DFT results

| Formula | Space group | Case | Theory | Remark | Electron work function [eV] | experiment |
|---|---|---|---|---|---|---|
| Mo2AsS2 (110) surface | P21/m, No. 11 | film 11.2 angstroms in thickness | vdW-DF2 | doubtful: the cell's symmetry or starting geometry may have kept it from a lower structure | 4.38 | - |
| Fe4Pt3Ni (110) surface | P4/mmm, No. 123 | film 7.5 angstroms in thickness | SOGGA | - | 4.94 | - |
| Ca4Al2N | - | thin (110)-oriented layer, approximately 8 Å thick, indexed in the ordered unit cell, with Ba on the outermost Ca sites | GGA-PBEsol | - | 2.28 | - |
| Au5Cu (110) surface | P4/mmm, No. 123 | film 8.1 angstroms in thickness | r2SCAN meta-GGA | - | 5.00 | - |
| Cr2B | I4/mcm | (101) surface, 9.8 Å film | HSE06 hybrid DFT | - | 4.11 | Cr2B (Fddd): work function = 2.46 eV (extrapolated to 0 K from linear high-temperature dependence) |
| Ti2WCu (110) surface | P4/mmm, No. 123 | film 8.9 angstroms in thickness | r2SCAN meta-GGA | - | 4.52 | - |
| Mg3Ni2In2 | R-3m | (11-20) surface, 11.2 Å film | r2SCAN meta-GGA | - | 4.21 | - |
| Pd3AuBi2Sb6 | R-3 | (0001) surface, 7.4 Å film | r2SCAN meta-GGA | - | 4.01 | - |
| Sc3Se | - | thin (001)-oriented layer, thickness of about 8 Å, with substitution of the outermost Sc by In | DFT-LDA | - | 4.15 | - |
| NiCuAl2 (110) surface | Fm-3m, No. 225 | film 8.2 angstroms in thickness | HSE06 hybrid DFT | - | 4.78 | - |
| CrRh5 (010) surface | Cmmm, No. 65 | film 5.6 angstroms in thickness | r²SCAN+rVV10 | - | 4.93 | - |
| ScFe4P2 | P42/mnm | (001) surface, 7.0 Å film | GGA-PBEsol | - | 4.40 | - |
| SrAl | - | thin (11-20)-oriented layer, thickness of about 9 Å, with substitution of the outermost Al by Ga | GGA-PBEsol | - | 3.10 | - |
| Sr2Ag2In | - | thin (101)-oriented layer, ~9 Å thick, indexed on the ordered crystal's axes | GGA-PBEsol | - | 2.71 | - |
| Zr2TiAl (110) surface | Fm-3m, No. 225 | film 4.8 angstroms in thickness | r2SCAN meta-GGA | - | 3.65 | - |
| MnAl2Ge | - | thin (001)-oriented layer, ~8 Å thick, indexed on the ordered crystal's axes | DFT-LDA | - | 3.91 | - |
| Ag4Cu (100) surface | P4/nmm, No. 129 | film 5.7 angstroms in thickness | HSE06 hybrid DFT | doubtful: the cells may differ in a second way, such as a distortion that only some of them made, so their differences needn't come from the stated change | 4.21 | - |
| Ti3IrRh2 (110) surface | P4/mmm, No. 123 | film 8.2 angstroms in thickness | GGA-PBEsol | - | 4.39 | - |
| Sc2HfGa (110) surface | P4/mmm, No. 123 | film 4.5 angstroms in thickness | r2SCAN meta-GGA | - | 3.64 | - |
| Ca5Ag4Zn | P4/mmm | (101) surface, 3.6 Å film | r2SCAN meta-GGA | - | 3.07 | - |
| Ti2FeCoSb2 (110) surface | I-42d, No. 122 | film 4.1 angstroms in thickness | GAM | doubtful | 3.82 | - |
| VCo3Ni4 (100) surface | I4/mmm, No. 139 | film 5.2 angstroms in thickness | GGA-PBEsol | doubtful | 4.82 | - |
| La3ZnIn2 (11-20) surface | P-3m1, No. 164 | film 8.1 angstroms in thickness | N12 | - | 2.93 | - |
| anti-rutile Ti2N (101) surface | - | film 10.2 angstroms in thickness | HSE06 hybrid DFT | - | 2.99 | - |
| Ba8Ca (101) surface | I4/mmm, No. 139 | film 11.2 angstroms in thickness | DFT-LDA | - | 2.42 | - |
| InAl2 | P-3m1 | (11-20) surface, 7.5 Å film | DFT-LDA | - | 4.04 | - |
| CaZnIn (10-10) surface | P-62m, No. 189 | film 6.3 angstroms in thickness | HSE06 hybrid DFT | - | 2.87 | - |
| 3R-YCuO2 (10-10) surface | - | film 4.1 angstroms in thickness | GGA-PBEsol | - | 4.57 | - |
| Nb4Au (001) surface | C2/m, No. 12 | film 21.7 angstroms in thickness | GGA-PBEsol | - | 3.72 | - |
| In2Te | - | (100) film, about 9 Å thick, with Au for the outermost In | HSE06 hybrid DFT | - | 4.97 | - |
| NbW3Mo6 (100) surface | P21/m, No. 11 | film 14.9 angstroms in thickness | HSE06 hybrid DFT | - | 3.42 | - |
| Zr2NbIn | - | thin (110)-oriented layer, approximately 12 Å thick | rev-vdW-DF2 | - | 4.48 | - |